Compound, Symmetry, System, Method, Result
beta-tetraphosphorus trisulfide diiodide, -, (1 0 0) facet, r²SCAN+rVV10, specific surface energy 0.15 J/m²
SrBaC₃, #2, -, r2SCAN, average volume per atom 19.0 Å³/atom
Si₁₂C₁₁, #21, point defect V_Si⁰, r2SCAN, change in net spin moment caused by a single vacancy 2 μB
Al₅Ag₂Ti, #51, "(0 0 1) facet, slab: large", r2SCAN, r²SCAN ΔE_ads(F) 0.07 eV
Ru₄CdPb₃O₁₄, #5, (1 1 0) facet, r2SCAN, specific surface energy 0.90 J/m²
defect-spinel dialuminum trisulfide, -, -, HSE06+D3, average volume per atom 17.8 Å³/atom
1T-cobalt diselenide, -, -, r2SCAN, magnetization M 0.00 μ_B/atom
Zn₈Cu₁₆BiSi₇Te₃₁I, #8, -, HSEsol, average volume per atom 26.4 Å³/atom